Within DFT-PBE, a La4BiSb(100) slab (space group I4mm) (7.0 Å thick film) is found to have an average nearest-neighbor distance ⟨d_NN⟩ of 3.320 Å, a slab thickness d between the centres of the outermost atoms of 5.895 Å and a closest atom–atom distance of 3.242 Å.
a HfTaNbC3(010) slab (space group Imm2) (4.5 Å thick film) was studied in DFT-PBEsol, where its average nearest-neighbor distance ⟨d_NN⟩ equals 2.159 Å, its slab thickness d between the centres of the outermost atoms equals 2.308 Å and its closest atom–atom distance equals 2.105 Å.
a β-magnesium silicide(110) slab (9.0 Å thick film) was studied in DFT (r2SCAN), where its average nearest-neighbor distance ⟨d_NN⟩ equals 2.690 Å, its slab thickness d between the centres of the outermost atoms equals 6.696 Å and its closest atom–atom distance equals 2.667 Å.
a WTiO4(001) slab (space group P21/c) (4.9 Å thick film) was studied in DFT-PBEsol, where its average nearest-neighbor distance ⟨d_NN⟩ equals 1.869 Å, its slab thickness d between the centres of the outermost atoms equals 4.341 Å and its closest atom–atom distance equals 1.766 Å.
The (001) surface of Al4SiO8 (space group C2/m) (7.4 Å film) was studied in DFT-PBEsol, where its average nearest-neighbor distance ⟨d_NN⟩ equals 1.778 Å, its slab thickness d between the centres of the outermost atoms equals 6.665 Å and its closest atom–atom distance equals 1.728 Å.
a SrAl2Si2(10-11) slab (space group P-3m1) (6.5 Å thick film) was studied in DFT-PBEsol, where its average nearest-neighbor distance ⟨d_NN⟩ equals 2.582 Å, its slab thickness d between the centres of the outermost atoms equals 4.330 Å and its closest atom–atom distance equals 2.397 Å.
The (110) surface of TiMg (space group Pm-3m) (14.1 Å film) was studied in DFT-PBEsol, where its average nearest-neighbor distance ⟨d_NN⟩ equals 2.765 Å, its slab thickness d between the centres of the outermost atoms equals 13.83 Å and its closest atom–atom distance equals 2.626 Å.
Within DFT-PBEsol, a CoNiCu(110) slab (space group Imm2) (10.1 Å thick film) is found to have an average nearest-neighbor distance ⟨d_NN⟩ of 2.414 Å, a slab thickness d between the centres of the outermost atoms of 8.211 Å and a closest atom–atom distance of 2.350 Å.
a B2NP(11-20) slab (space group R3m) (8.7 Å thick film) was studied in DFT-PBE, where its average nearest-neighbor distance ⟨d_NN⟩ equals 1.637 Å, its slab thickness d between the centres of the outermost atoms equals 8.144 Å and its closest atom–atom distance equals 1.487 Å.
Within DFT-PBEsol, a MgScGe2(010) slab (space group Amm2) (6.1 Å thick film) is found to have an average nearest-neighbor distance ⟨d_NN⟩ of 2.634 Å, a slab thickness d between the centres of the outermost atoms of 4.326 Å and a closest atom–atom distance of 2.469 Å.
Within DFT-PBEsol, the (001) surface of WNbSi4 (space group I41/amd) (16.0 Å film) is found to have an average nearest-neighbor distance ⟨d_NN⟩ of 2.573 Å, a slab thickness d between the centres of the outermost atoms of 14.32 Å and a closest atom–atom distance of 2.516 Å.
A 2D form of HfNbSe4 (space group P2/m) (1-layer slab) was studied in PBE+D3(BJ), where its average nearest-neighbor distance ⟨d_NN⟩ equals 2.623 Å, its thickness excluding van der Waals radii equals 3.295 Å, its lattice constant a equals 3.567 Å and its unit-cell edge length b equals 6.209 Å.